Computed values

crystal, space group, case, functional, remark, substitution energy E_sub [eV]
Hg3STe2, P3m1, "V substituting for Hg (next to 4 Te), 1 in 12", DFT-PBE, doubtful: it includes the strain energy of another functional's geometry, 0.7
Zr3GeO8, "Cmmm, #65", "zirconium-site indium (site 1 of 2), 1 in every 12 substituted", DFT-PBEsol, -, 6.9
WZrCO, "R3m, #160", "zirconium-site titanium, 1 in every 7 substituted", DFT (r2SCAN), doubtful: it includes the strain energy of another functional's geometry, -0.1
SnGe3Si2N8, Pm, "V substituting for Ge (site 1 of 3), 1 in 6", PET-OMat-S (machine-learned potential), -, -0.9
Sr2TiRuO6, P4/mmm, "N substituting for O (next to 2 Ru), 1 in 24", DFT (LDA), doubtful: it includes the strain energy of another functional's geometry, 2.3
4H-Ge, P63/mmc, "Sb substituting for Ge (site 1 of 2), 1 in 32", rev-vdW-DF2, doubtful: it includes the strain energy of another functional's geometry, 0.5
GeSi5C6, "P3m1, #156", "carbon-site nitrogen (site 6 of 6), 1 in every 24 substituted", DFT (LDA), doubtful: it includes the strain energy of another functional's geometry, -0.7
Ca2Sr3O5, "C2/m, #12", "strontium-site barium (site 2 of 2), 1 in every 9 substituted", PET-OMAD-S (machine-learned potential), -, 0.9
MgB2TiO6, "R-3, #148", "magnesium-site indium, 1 in every 4 substituted", DFT-PBE, doubtful, 3.8
α-tungsten, -, "substitutional zinc impurity, 1 in every 32 substituted", rev-vdW-DF2, doubtful: it includes the strain energy of another functional's geometry, 1.2
Zn7S4Se2Te, R3m, "Ga substituting for Zn (site 5 of 7), 1 in 21", PET-OMat-S (machine-learned potential), -, 0.9
SnPb2S3, "P-3m1, #164", "lead-site bismuth, 1 in every 8 substituted", WC, doubtful: it includes the strain energy of another functional's geometry, 0.8
MgAlB4, Immm, "Cd substituting for Al, 1 in 4", DFT (LDA), doubtful: it includes the strain energy of another functional's geometry, 2.4
Al2PAs, "R3m, #160", "aluminum-site germanium (next to 1 As and 3 P), 1 in every 14 substituted", DFT-PBEsol, doubtful, 1.9
MoV4Ta, "F-43m, #216", "vanadium-site iron, 1 in every 16 substituted", rev-vdW-DF2, doubtful: it includes the strain energy of another functional's geometry, -0.5
AlGaInN3, "Cm, #8", "indium-site germanium (site 1 of 2), 1 in every 6 substituted", DFT-PBE, -, 0.3